Calculated properties

With DFT-r2SCAN, we obtain for ordered Ba<sub>0.75</sub>Sr<sub>2.25</sub>AlO<sub>4</sub>F (space group #89) a c<sub>v</sub> at 298 K of 0.450 J/(g K).
With HSE06 with spin–orbit coupling, we obtain for mobile holes (h⁺) in cubic YOF (space group #216) a maximum S²σ/τ at 300 K of 55 ×10¹⁰ W/(m K² s), a maximum S²σ/τ at 600 K of 83 ×10¹⁰ W/(m K² s) and a maximum S²σ/τ at 900 K of 90 ×10¹⁰ W/(m K² s).
With DFT-HSE06, we obtain for F22 Sr5 Zr3 (space group #18) a high-frequency dielectric constant ε<sub>∞</sub> of 2.34, a refractive index of 1.53, an optical birefringence of 0.032, a sub-gap reflectivity R of 0.044 and an α<sub>el</sub> of 29.9 Å³ per formula unit.
With HSE06 with spin–orbit coupling, we obtain for n-type carriers in In1 S1 Se1 (space group #14) a maximum S²σ/τ at 300 K of 7.0 ×10¹⁰ W/(m K² s), a maximum S²σ/τ at 600 K of 17 ×10¹⁰ W/(m K² s) and a maximum S²σ/τ at 900 K of 25 ×10¹⁰ W/(m K² s).
Calculations on Ca2 O4 Pt1 (space group #65) with DFT-r2SCAN yield an rms atomic displacement of calcium per Cartesian direction at 298 K of 0.081 Å, an rms atomic displacement of platinum per Cartesian direction at 298 K of 0.059 Å and an rms atomic displacement of oxygen per Cartesian direction at 298 K of 0.077 Å.
Calculations on n-type carriers in α-Sn<sub>2</sub>P<sub>2</sub>O<sub>7</sub> with r²SCAN with spin–orbit coupling yield a peak thermoelectric power factor per relaxation time at 300 K for a thermopower magnitude of 100 μV/K or more of 8.4 ×10¹⁰ W/(m K² s).
With DFT-r2SCAN, we obtain for Eu1 Os2 P2 (space group #139) (remark: without LO-TO splitting) a highest Γ-point phonon frequency of 410 cm⁻¹.
With r²SCAN+U, we obtain for Ruddlesden-Popper Sr<sub>3</sub>Mn<sub>2</sub>O<sub>7</sub> (at 300 K) a 50% quantile of the κ<sub>L</sub>-weighted phonon frequency distribution of 83 cm⁻¹ and a 90% quantile of the κ<sub>L</sub>-weighted phonon frequency distribution of 344 cm⁻¹.
Calculations on B2 Er2 Na2 O7 (space group #14) (at 300 K) with DFT-r2SCAN yield a 50% quantile of the κ<sub>L</sub>-weighted phonon frequency distribution of 45 cm⁻¹ and a 90% quantile of the κ<sub>L</sub>-weighted phonon frequency distribution of 175 cm⁻¹.
With DFT-r2SCAN, we obtain for B2 Ba1 O6 Pt1 (space group #148) a maximum polar LO phonon wavenumber of 1335 cm⁻¹.
With HSE06 with spin–orbit coupling, we obtain for n-type carriers in ordered CdSiAs<sub>1.5</sub>P<sub>0.5</sub> (space group #5) a S (300 K, doping 1e+18 cm⁻³) of -292 uV/K, a S (300 K, doping 1e+19 cm⁻³) of -145 uV/K, a S (300 K, doping 1e+20 cm⁻³) of -76 uV/K and a S (300 K, doping 1e+21 cm⁻³) of -44 uV/K.
With r²SCAN+rVV10 and r²SCAN, we obtain for F8 O5 Sb6 (space group #1) a conduction-band Fröhlich electron–phonon coupling constant of 6.92 and a ⟨ħω_LO⟩ of 39 meV.